{"formula": "Al2TeSe(0001) surface", "sg": "P-3m1, No. 164", "xc": "r2SCAN+rVV10", "semilocal IP [eV]": 4.89, "electron affinity χ from a semilocal functional [eV]": 3.79}
{"formula": "zinc-doped GaAs with a dopant concentration of 10^18.2 cm⁻³, annealed at 475 °C after growth at 640 °C, an anion share of 0.4 and a hydrogen partial pressure of 10^−1 bar", "xc": "VASP (PBEsol with hybrid band edges)", "log₁₀ of the free-hole density n_h in cm⁻³": 18.16, "log10 of the compensating charge density in e/cm³": 12.82, "supersaturation expressed as a chemical potential difference [eV]": -0.437}
{"formula": "DyThAsS2(100) surface", "sg": "Pnma, No. 62", "xc": "r2SCAN", "work function φ [eV]": 4.11}
{"formula": "LaNb4", "sg": "P4/nmm, No. 129", "case": "without spin polarization", "xc": "PBE", "density [g/cm^3]": 7.96, "cohesive energy E_c [eV atom⁻¹]": 6.32, "electronic DOS g(E_F) [per eV per atom]": 1.56}
{"formula": "ZnZrTa2O8", "sg": "P2, No. 3", "xc": "r2SCAN", "enthalpy of formation [eV atom⁻¹]": -3.02}
{"formula": "GaRhF6", "sg": "R-3, No. 148", "xc": "HSE06", "enthalpy of formation [eV atom⁻¹]": -2.28}
{"formula": "L12 YPt3", "sg": "Pm-3m, No. 221", "xc": "r2SCAN", "density [g/cm^3]": 16.28, "cohesive energy E_c [eV atom⁻¹]": 6.33, "electronic DOS g(E_F) [per eV per atom]": 0.718}
{"formula": "Ca4PdO6", "sg": "R-3c, No. 167", "xc": "r2SCAN", "mean atomic volume [Å³ per atom]": 12.6}